First-principles data

formula	symmetry	case	method	E_form [eV per atom]	experiment
hexagonal TiCrAs	P-62m	-	DFT (PBEsol)	-0.66	-
Co4Fe8V3O18(PO4)3	C2	-	r²SCAN+U	-1.96	-
orthorhombic CaIn₂TiO₆	Pca2₁	-	DFT (r2SCAN)	-2.59	-
triclinic Zn₃WO₅	P1	-	DFT (r2SCAN)	-1.73	-
hexagonal LaCoNi₄	P6/mmm	-	DFT (r2SCAN)	-0.14	LaCoNi4 (CaCu5 type, P6/mmm): formation enthalpy -147.3 kJ/mol (298 K)
rhombohedral Gd₃TiO₆	R3	-	r²SCAN+U	-3.58	-
Ba2MoN2	P63/m	-	r²SCAN+rVV10	-0.78	-
orthorhombic Hf₂SiN₄	Pca2₁	-	DFT (r2SCAN)	-1.67	-
Nb2VTe4	P21/m	-	r²SCAN+rVV10	-0.55	-
monoclinic SrNbVO₆	P2₁/c	-	DFT (r2SCAN)	-2.97	-
SC16 gallium(III) arsenide	-	-	DFT (r2SCAN)	-0.29	GaAs (F-43m): formation enthalpy -17 kcal/mol (298 K)
AgSi2Te4	C2	no spin	r²SCAN+rVV10	0.03	-
tetragonal MgFeAs	P4/nmm	-	DFT (r2SCAN)	-0.41	-
triclinic Fe₂ScSbS₅	P-1	-	r²SCAN+rVV10	-0.91	-
FeRu4Si	P-6m2	-	DFT (r2SCAN)	-0.03	-
ZnGa2S4	I-42d	-	DFT (r2SCAN)	-0.80	-
trigonal Na₂₆Al₂P₆Te₇	P-3	-	SCAN	-0.78	-
Hf3Ni3As4	I-43d	-	r²SCAN+rVV10	-0.89	-
SmFeCo3B	P6/mmm	-	DFT (r2SCAN)	-0.21	-
ScHfPt6	R-3m	-	MS2	-1.08	-
RuTaO5	P-1	-	r²SCAN+rVV10	-2.08	-
cubic LaPa₃O₄	Pm-3m	-	DFT (r2SCAN)	-2.68	-
BaMo2O6	R3m	-	DFT (r2SCAN)	-2.38	-
trigonal PtSi₃	P-3m1	-	DFT (r2SCAN)	-0.33	-
Cs2Cr3Se4	Cm	-	DFT (r2SCAN)	-0.99	-
rhombohedral Nb₂Cu₂Be₁₅	R-3m	-	DFT (r2SCAN)	-0.21	-
monoclinic LiNdBe₂F₈	P2₁	-	DFT (r2SCAN)	-3.71	-
trigonal Hf₂SnW₂Se₁₀	P312	nonmagnetic calculation	r²SCAN+rVV10	-0.91	-
orthorhombic NbP₂Se₇	F222	-	r²SCAN+rVV10	-0.35	-
Pd2AgZn3	P4/mmm	no spin	DFT (r2SCAN)	-0.40	-
monoclinic Y₄TiF₁₆	P2₁	-	r²SCAN+rVV10	-4.29	-
monoclinic Nb₂MoO₆	C2	-	r²SCAN+rVV10	-2.58	-